Simulation summary

CH₂CCHCCH adsorbed on RhAl(110) exposing both Al and Rh atoms
functional: rev-vdW-DF2
change in zero-point energy upon adsorption: 0.07 eV
adsorbate net charge from Bader charge analysis: -1.55 e
ΔΦ (after minus before adsorption) at one adsorbate per 1.01 nm²: -0.53 eV
highest-frequency harmonic mode of the adsorbate: 3065 cm^-1

gas-phase dissociative ionization e⁻ + AlMe(OtBu) → AlMe + OtBu⁺ (rearranged) + 2 e⁻
functional: PBE0-D3(BJ)//ωB97X-D3(BJ)
remark: not checked against measurements
thermodynamic threshold energy at 0 K: 9.33 eV

thermal ALD of CoSi2 on Si-terminated CoSi2(111) from Co(tmeda)Cl2, then SiH4, then H2, doses: 10 Pa for 2 s then 100 Pa for 10 s then 100 Pa for 10 s, with 5 s purges, tmeda: tetramethylethylenediamine
functional: a mean-field microkinetic model on r2SCAN+rVV10//rev-vdW-DF2 (worse than guessing on published processes)
remark: this model missed its lab check; growth from the precursor alone may be false; the precursor already loosens a ligand as it lands; the model has no sink for the precursor's carbon, so any that stays limits growth; some by-products' volatility is assumed; saturation is unsure, as dense layers rebuild the surface; no growth of CoSi2; that may be false, as this functional puts deposition too far uphill
net number of Co atoms deposited per unit area per cycle at 100 °C: 0.00 atoms/nm²
net number of Si atoms deposited per unit area per cycle at 100 °C: 0.00 atoms/nm²

[Ga(C₂H₃O₃)(H₂O)₄]²⁺ in aqueous solution, octahedral, singlet, ligand bound by 1 alcohol OH and 1 carboxyl O, protonated at coordinated alcohol O; ligand, in any protonation state: glycolate
functional: ωB97M-V/SMD//B3LYP-D4 with no outer waters
highest occupied MO energy: -10.737 eV
ε_LUMO (orbital may be diffuse): 0.192 eV
continuum solvation energy: -1103.1 kJ mol⁻¹
electric dipole moment with respect to the center of mass: 23.13 D

monoclinic (P21/c) ZrO2 with Ce on 6.25% of the cation sites, clamped to the polar phase's (111) plane at +3% biaxial strain, in its own lowest orientation, one quasi-random Zr30Ce2O64 cell
functional: r2SCAN+rVV10
remark: not checked against measurements
average low-frequency dielectric constant at constant strain: 22.6
clamped out-of-plane static dielectric constant, long axis tilted ~55° and 2-fold axis ~55° from the film normal, the normal lying within the obtuse angle: 22.8
average ion-clamped dielectric constant ε∞: 5.14
ε_min^S (static, smallest principal value): 19.0
ε2^S (static, ε1^S ≤ ε2^S ≤ ε3^S, principal values): 23.5
highest principal static relative permittivity at constant strain: 25.2

cubic calcium fluoride, point defect Liᵢ, with the pure elements as reservoirs
functional: r2SCAN with HSE06 band edges
remark: a lower state may be missing; not checked against measurements
formation energy (EF = Eg/2): -1.31 eV
equilibrium charge state for a mid-gap Fermi level: 1 e

removal of one oxygen atom from an isolated PtOF₂ molecule to leave PtF₂
functional: PBE0-D3(BJ)//ωB97X-D3(BJ)
remark: not checked against measurements
bond dissociation energy D_0: 2.48 eV

dissociative ionization of gas-phase CrF₅ by electron impact to give CrF₄⁺ + F + 2e⁻
functional: B2GP-PLYP-D3(BJ)//ωB97X-D3(BJ)
remark: not checked against measurements
thermodynamic threshold energy at 0 K: 13.11 eV

cubic-derived (Fm-3m) ZrO₂ (100) film with 8 layers of metal ions and vacuum on both sides, bare, held to its symmetry
functional: HSE06 on r2SCAN+rVV10 geometries
remark: this method missed its lab check; keeps its phase only while its symmetry is held; the k-mesh can miss a band edge
IE from the bulk valence band edge (two-face mean): 8.66 eV

SiCH₂CHCH₂ adsorbed on CoSi(100) exposing both Co and Si atoms
functional: rev-vdW-DF2
remark: this method missed its lab check
E_f [CH₄(g)/SiH₄(g)/H₂(g) reference]: 1.48 eV

anatase polymorph of TiO₂ with 1 Ba and 2 Ta incorporated substitutionally at Ti sites for every 16 formula units, lowest arrangement found, stress-free, space group P1, the ideal anatase cell's axes a ≤ b
functional: DFT (LDA)
remark: the same calculation in PBEsol on the r2SCAN+rVV10 structure missed its lab check
optical dielectric constant along the a axis: 6.16
ion-clamped dielectric constant along b: 6.21
optical permittivity ε∞ along c: 5.56

O vacancy filled by one H in amorphous In-Ga-Zn oxide, In:Ga:Zn atomic ratio 1:3:2
functional: DFT-r2SCAN
remark: a learned potential made the glass; not checked against measurements; the RPA puts such levels lower in energy; some of its traps are shallow in r2SCAN, and may ionise in a larger cell
standard deviation over sites of the Fermi level at which charge states +1 and -1 have equal formation energy: 0.31 eV
site-to-site variation (standard deviation) of the +1/-1 level, after any energetically favorable hop at each charge: 0.27 eV